compound, symmetry, case, functional, result
CoVGe, Pnma, "(100)-oriented surface, t_film = 8.9 Å", r²SCAN+rVV10, DOS within ~0.2 eV of E_F 0.553 states/eV per atom
Al3InP4, Cm, "(010)-oriented surface, t_film = 3.9 Å", r²SCAN+D4, CBM depth below vacuum 3.6 eV
Sn3Ge8Si3, Cm, "Al at the Ge position (site 5 of 8), 1/16 substitution", HSE06, DOS within ~0.4 eV of E_F 0.111 states/eV per atom
In3CoY8, P63mc, "neutral Co antisite on the In site, 24-atom supercell", LDA, computed HOMO-LUMO gap 0.000 eV